Simulation summary

yttrium niobate in P2/c | DFT-LDA | orientationally averaged effective hole mass (harmonic average) 1.712 m₀
BaSrTi2O6 in Amm2 | DFT (PBEsol) (remark: doubtful) | orientationally averaged effective hole mass (harmonic average) 1.136 m₀
Ag1 Cl2 Na1 in P-3m1, (0001) plane strained biaxially by -2.25% | DFT (PBE) (remark: doubtful) | orientationally averaged effective hole mass (harmonic average) 1.377 m₀
cubic perovskite potassium nickel trifluoride in Pm-3m, -2.4% axial strain in the [110] direction | PBE+U (remark: doubtful) | orientationally averaged effective hole mass (harmonic average) 6.189 m₀
Al1 Lu1 N3 Sc1 in Imm2 | DFT-LDA (remark: doubtful: the gap is so narrow that the bands may be inverted) | orientationally averaged effective hole mass (harmonic average) 0.376 m₀
Cl2 Cs1 Rb1 in P4/mmm | DFT (PBE) (remark: doubtful) | orientationally averaged effective hole mass (harmonic average) 1.331 m₀
Ge3 N8 Si2 Sn1 in Pm | TPSS (remark: doubtful) | orientationally averaged effective hole mass (harmonic average) 1.579 m₀
Hf2 O8 Ti1 Zr1 in I-42m | DFT (PBEsol) | orientationally averaged effective hole mass (harmonic average) 1.544 m₀
Ge1 O6 Sn1 Zn2 in R3, (0001) plane strained biaxially by +2.25% | DFT (PBEsol) (remark: doubtful) | orientationally averaged effective hole mass (harmonic average) 2.646 m₀
SrPbTi2O6 in P4/mmm, +1% biaxial strain in the (001) plane | DFT (PBEsol) (remark: doubtful) | orientationally averaged effective hole mass (harmonic average) 1.401 m₀
Al1 In1 O3 in R-3 | DFT (PBEsol) | orientationally averaged effective hole mass (harmonic average) 2.026 m₀ | modulus of rigidity (Hill average) 91.16 GPa | E_Hill 237.2 GPa | c11 352.4 GPa | c12 152.4 GPa
Cs4 O6 Te1 W1 in P3, under +2.25% shear between [1-100] and [11-20] | DFT-LDA (remark: doubtful) | orientationally averaged effective hole mass (harmonic average) 1.268 m₀